Computed values

r2SCAN on HSE06 geometries predicts that the Zr_Hf-W_Hf complex in monoclinic HfO2 (charge +1, spin 1/2, about C1 symmetry, nucleus: Hf with 7 O at 2.04 to 2.23 Å, 3.42 Å from the atom with the most spin) (remark: hardly checked against measurements for such a metal; the isotropic part lacks core polarization) has an A_iso(¹⁷⁷Hf) of 27.2 MHz and an axial part (A∥ − A_iso)/2 of the ¹⁷⁷Hf hyperfine tensor of 0.93 MHz.